Ti4C2AsP in P-6m2 | GGA-PBEsol | elastic stiffness constant C33 328.2 GPa | elastic stiffness constant C44 167.4 GPa | isotropic Poisson ratio (VRH) 0.302 | longitudinal sound velocity vl (polycrystalline) 7.569 km s⁻¹ | shear sound speed (polycrystalline) 4.030 km s⁻¹ | ΘD (elastic) 576.6 K
NaLi2ScP2 in P-3m1 | r²SCAN+rVV10 | theoretical band gap Eg 0.6 eV
FeSi-type RuGe, +1% uniaxial strain along [111] | r²SCAN | lattice parameter a 4.866 Å | calculated density 10.02 g/cm³ | mean distance to the closest neighbouring atom 2.453 Å | shortest Ru–neighbor distance in the first coordination shell 2.449 Å | longest Ru–neighbour distance in the first coordination sphere 3.000 Å | average lateral strain -0.231 %; vs experiment: unstrained RuGe (FeSi type, P213): a = 4.846 Å (x-ray diffraction)
Cu3Ir4Ge2 in P-3m1 | r²SCAN+rVV10 | mean atomic volume 13 Å^3/atom
Fe2CoPtNi2 in P4mm, -2.4% biaxial strain in the (110) plane, other dimensions held | HSE (remark: doubtful: it relaxed to a cell whose proportions differ from the given one's by over 8%) | total magnetic moment per atom 1.7 μ_B/atom
BaRaCaTeO6 in F-43m | r²SCAN | theoretical band gap Eg 4.0 eV
PdMn7 in Fm-3m, -3% biaxial strain in the (001) plane | HISS | electronic density of states near the Fermi level (within about 0.2 eV) 0.352 states/eV per atom | spin polarization near the Fermi level -4.30 % | max. atomic spin moment ms 3.755 μB
LaTiTaO6 in P-31c, +1% biaxial strain in the (0001) plane | r²SCAN | lattice parameter a 5.269 Å | length of lattice vector c 10.22 Å | calculated density 6.271 g/cm³ | mean distance to the closest neighbouring atom 2.027 Å | shortest O–neighbor distance in the first coordination shell 1.970 Å | longest O–neighbour distance in the first coordination sphere 1.988 Å
Mg2ScCu in I4/mmm | BLYP | electronic density of states near the Fermi level (within about 0.2 eV) 0.793 states/eV per atom
Sc2PdAu3 in P4mm | r²SCAN | calculated density 12.13 g/cm³ | mean distance to the closest neighbouring atom 2.840 Å | lattice parameter a 3.513 Å | length of lattice vector c 8.728 Å | average nearest-neighbor distance at the 10-coordinate Sc site 2.878 Å
Na2SnTeO6 in R-3 | GGA-PBEsol | elastic stiffness constant C13 81.58 GPa | elastic stiffness constant C33 223.8 GPa | elastic stiffness constant C44 58.70 GPa | isotropic Poisson ratio (VRH) 0.281 | longitudinal sound velocity vl (polycrystalline) 6.507 km s⁻¹ | shear sound speed (polycrystalline) 3.594 km s⁻¹
MgZn2Al2O6 in R3m | r²SCAN | theoretical band gap Eg 2.9 eV